Computed values

Compound	Space group	Case	Theory	Remark	Result
Si(100)-(2×1) with two H atoms per dimer, one at each end	-	C atom (in C2H4O2; bonded to 3 H and C) of reacted acetic acid (inserted into a surface Si-Si bond), coverage 0.85 × 10¹⁴ cm⁻²	HSE06 ΔSCF on r2SCAN+rVV10 geometries	not checked against measurements; other products may be lower	C 1s binding energy minus that of C bonded to 3 H and C in gaseous AcOH -1.92 eV
HfZrO4	Pc	F on O's site, polar orthorhombic phase, Hf and Zr in alternate (001) planes, charge 0, spin 1/2, on the O site with 1 Hf and 2 Zr at a mean 2.11 Å, about C1 symmetry, nucleus: O with 2 Zr at 2.01 to 2.21 Å and 1 Hf at 2.09 Å, 2.21 Å from the atom with the most spin	hybrid DFT (HSE06)	-	Fermi contact hyperfine coupling a_iso of ¹⁷O -3.65 MHz; anisotropic ¹⁷O hyperfine coupling constant b (A∥ = a + 2b) -3.75 MHz; ¹⁷O quadrupole coupling constant 1.66 MHz; η_Q 0.51; local spin population from Voronoi analysis 0.055 electrons; local p-channel spin population (PAW-sphere projection) 0.011 electrons
gaseous WF5Cl⁻	-	doublet, anion of: chloropentafluorotungsten	ωB97X-D3(BJ)	-	smallest tungsten–fluorine internuclear separation (central atom to ligand) 1.874 Å; longest W(center)–F(ligand) distance 1.915 Å; W–Cl separation 2.365 Å; smallest chlorine–tungsten–fluorine angle 90 degrees; max. bond angle Cl-W-F 180 degrees; smallest angle subtended at tungsten by two bonded fluorine atoms 87 degrees
single Sn_Co defect in the first atomic layer of CoSi2(110) (Co/Si termination)	-	Sn shifts off the site during geometry optimization	BEEF-vdW on rescaled rev-vdW-DF2 geometries	the same calculation in rev-vdW-DF2 missed its lab check on pure metals	substitution energy (Sn taken from solid α-Sn, Co returned to ferromagnetic solid Co) 0.51 eV; solute segregation energy (zero at the corresponding site 3.8 Å deep, negative where this site is more stable) -3.34 eV
decomposition step of surface-bound cyclic CH2CH2CH2CH2CH2 to cyclic CH2CH2CH2CH2CH plus adsorbed H on Al/Ni-terminated NiAl(110)	-	-	RPBE//rev-vdW-DF2	not checked against measurements	reaction energy for separately adsorbed reactants and products 1.05 eV
tetragonal (P42/nmc) ZrO2 with Ni on 6.25% of the cation sites and compensating vacancies on 3.12% of the O sites	-	stress-free, one quasi-random Zr30Ni2O62 cell	DFT (LDA)	not checked against measurements	calculated band gap (counting any defect levels) 1.07 eV
a-In–Ga–Zn–O with cation ratio In:Ga:Zn = 2:1:2	-	O atom (of a hydroxyl; neighbours In at 2.16 Å (which has 6 O), In at 2.31 Å (6 O); H at 0.969 Å; 0.97 Å from the defect) at interstitial H (charge +1; as a hydroxyl; nearest metals In at 2.6 Å, In at 2.7 Å, Zn at 2.7 Å, Zn at 2.8 Å and Zn at 3.0 Å), broadened by 1 eV, energy scale aligned to the experimental peak of ZnO	r2SCAN with half a core hole	such values missed their lab check; a learned potential made the glass	rising-edge energy at 0.25 Mb in the O K-edge absorption spectrum 533.13 eV; absorption-weighted mean photon energy ⟨E⟩ at the O K edge from 528 to 548 eV 539.65 eV; E_peak (O K-edge XAS, peak 1 of 3) 535.3 eV; position of the 2nd of 3 oxygen K-edge absorption peaks 537.9 eV; energy position of peak 3 of 3 in the O K-edge absorption spectrum 542.1 eV
Si(001) surface covered with SiO2	-	Si dangling bond (backed by three Si, a model of the Pb1 centre) with added S near the interface, at a depth of 0.7 Å in the Si from interface 2	hybrid DFT (HSE06)	one site in one model; the passivant also bonds to other atoms; this method missed its lab check	Fermi-contact term A_iso for S-33, atom of highest spin density, q = 0 6.5 MHz
amorphous InGaZnO4 of low density (5.24 g/cm³)	-	O atom (bonded to 1 In, 1 Ga and 1 Zn; 1.90 Å from the defect) at interstitial H (charge -1; as a hydroxyl; nearest metals Zn at 2.4 Å, Zn at 2.5 Å, Zn at 2.6 Å, In at 3.1 Å and Ga at 3.3 Å)	LAK on r2SCAN geometries	such values missed their lab check; a learned potential made the glass; metals trap two of the electrons, and in HSE06 such forms are almost never as stable as charge +1; includes a lasting rearrangement of the glass	¹⁷O quadrupole coupling constant (C_Q) -3.40 MHz
hydrogenated a-C containing 36 atom % H (C96H54 supercell)	-	one N2 molecule, at the minimum-energy site of one simulation cell, centre 2.33 Å from the closest atom of the guest-free glass, closest contact N···H = 2.41 Å	rev-vdW-DF2 on r2SCAN+rVV10 geometries	not checked against measurements; the glass is a bond-switching model; for the intact gas, which may also react with the glass	incorporation energy relative to the isolated gas species (negative if bound) -0.05 eV
reaction Mo(CH2CHCH2)Cp(CO)2(g) + 9 O2(g) → Mo(s) + 10 CO2(g) + 5 H2(g)	-	-	CCSD(T) with measured sublimation enthalpies	-	ΔH(298 K) of reaction -39.48 eV
a-HfO2 (6.7 OH/nm²)	-	reaction WCl5 → WCl4* + Cl*, 1.19 nm² supercell	r2SCAN+rVV10	not checked against measurements; one patch of a glass that a learned potential made; other bonds change too	energy change of reaction from isolated reactants to adsorbed products -3.51 eV
substitutional nitrogen impurity (N_O) in amorphous In-Ga-Zn-O of composition In:Ga:Zn = 10:1:1	-	threefold O site in the pristine host, with Ga at 1.84 Å and In at 2.04 and 2.14 Å	HSE06 (relaxed in HSE06)	a learned potential made the glass; not checked against measurements, and a related check on crystals missed; one site in one model	effective electron correlation energy (U) -0.19 eV
amorphous In-Ga-Zn oxide (In:Ga:Zn = 1:2:1)	-	Zn atom (bonded to 4 O; 2.44 Å from the defect) at interstitial H (charge +1; as a hydroxyl; nearest metals Ga at 2.3 Å, Zn at 2.4 Å, Ga at 2.5 Å, Zn at 2.7 Å and Ga at 2.9 Å)	DFT (r2SCAN)	such values missed their lab check; a learned potential made the glass	QCC C_Q for Zn-67 21.5 MHz; asymmetry parameter η of the electric field gradient tensor 0.47
gaseous Cu(SiH3)(acac)	-	acac: acetylacetonate	ωB97M-V//ωB97X-D3(BJ)	-	lowest-energy spin multiplicity 2
gas-phase dissociative electron attachment e⁻ + c-C4H3F5 → C4H3F4⁻ (SMILES F[C]1CC(F)C1(F)F) + F	-	parent molecule: 1,1,2,2,3-pentafluorocyclobutane	ωB97M-V//ωB97X-D3(BJ)	not checked against measurements	reaction threshold energy from thermochemistry at 0 K 3.58 eV